With DFT (PBEsol), we obtain for a neutral missing F atom in rhombohedral YTeF (space group R-3m) (periodic cell with 24 atoms) a mean outward shift of the defect site's first shell of neighbours of -0.271 Å and a largest shift of a host atom of 0.648 Å.

With DFT (LDA), we obtain for a (11-20)-oriented surface of rhombohedral AuAgIn (space group R3m) (6.2 Å thick film) (remark: doubtful: the k-mesh, or the interpolation on it, may be too coarse) a density of states within about 0.2 eV of the Fermi level of 0.404 states/eV per atom.

With PBE+D3(BJ), we obtain for VS2 (space group P-3m1) a volume of 16.0 Å³/atom.

With revTPSS, we obtain for tetragonal In2AsP (space group P-4m2) (remark: doubtful: it includes the strain energy of another functional's geometry) an energy of mixing from InP and InAs in the F-43m structure of 5.943 meV/atom.